DFT results

With r2SCAN+rVV10, we obtain for pentakis(dimethylamido)tantalum adsorbed on a full inhibitor layer of butanethiol (bound by BuSH → C4H9* + S* + ½ H2; 2.7 per nm²), less one molecule per cell, on bare W(110) slab (1.48 nm² supercell) (remark: the inhibitors move aside, over an unknown barrier) a d_min(H_molecule–W_surface) of 2.35 Å, a precursor Ta height relative to the top of the undisturbed layer (highest heavy atom) of 1.2 Å and a Bader charge of the adsorbate of -0.02 e.